Computed values

LaTaO2F4 in I4/m by r2SCAN+rVV10 -> density 6.27 g/cm3, E_coh 6.61 eV/atom
ClCrInO4 in P4/n by r2SCAN+rVV10 -> density 3.84 g/cm3, decomposition energy (negative if stable) 19 meV/atom, E_coh 4.45 eV/atom
CoNiSi in P-62m by r2SCAN -> density 7.55 g/cm3, E_coh 5.04 eV/atom, Fermi-level density of states 0.444 per eV per atom
PdPtGe in Pnma by r2SCAN -> density 12.54 g/cm3, E_coh 5.00 eV/atom, Fermi-level density of states 0.296 per eV per atom
Al2HLa2O6 in Fmm2, NM calculation by r2SCAN -> density 6.27 g/cm3, E_coh 6.09 eV/atom, Fermi-level density of states 0.162 per eV per atom
S2TlTm in R-3m by r2SCAN -> density 7.16 g/cm3, decomposition energy (negative if stable) -37 meV/atom
BiHf2 in C2/m, NM calculation by r2SCAN+rVV10 -> density 12.68 g/cm3, E_coh 5.50 eV/atom, Fermi-level density of states 0.547 per eV per atom
Co2GaGe2 in P-3m1 by PBE -> density 7.91 g/cm3, decomposition energy (negative if stable) 14 meV/atom, E_coh 4.22 eV/atom, Fermi-level density of states 0.32 per eV per atom
Ba2Cu7S6 in Amm2 by r2SCAN -> density 5.43 g/cm3, decomposition energy (negative if stable) 8 meV/atom, E_coh 4.11 eV/atom, Fermi-level density of states 0.30 per eV per atom
L12 Al3Ho by r2SCAN -> density 5.44 g/cm3, decomposition energy (negative if stable) 13 meV/atom, Fermi-level density of states 0.29 per eV per atom [experimental value: density 5.324 g/cm³ (cubic, X-ray density)]
tetragonal WO3 in P4/ncc by r2SCAN -> density 7.11 g/cm3, decomposition energy (negative if stable) 5 meV/atom, E_coh 6.43 eV/atom [experimental value: WO3 (P21/c): density 7.16 g/cm³ (crystalline, approximate), cohesive energy 2439.8 kJ/mol (standard enthalpy of atomisation at 298 K)]
AsLiO8Sb2 in Cmmm by r2SCAN+rVV10 -> density 6.05 g/cm3, decomposition energy (negative if stable) 58 meV/atom, E_coh 4.35 eV/atom
Sn3Y5 in P6_3/mcm, NM calculation by r2SCAN -> density 5.80 g/cm3, E_coh 4.66 eV/atom, Fermi-level density of states 0.532 per eV per atom
Ti6CP2 in C2/m by r2SCAN -> density 4.73 g/cm3, decomposition energy (negative if stable) 22 meV/atom, E_coh 5.75 eV/atom, Fermi-level density of states 0.70 per eV per atom
Cs2CuHS2 in C2/m by r2SCAN+rVV10 -> density 3.91 g/cm3, decomposition energy (negative if stable) 17 meV/atom, E_coh 3.28 eV/atom
AlPt2 in Fm-3m by PBE -> density 14.03 g/cm3, decomposition energy (negative if stable) 59 meV/atom, E_coh 5.63 eV/atom, Fermi-level density of states 0.34 per eV per atom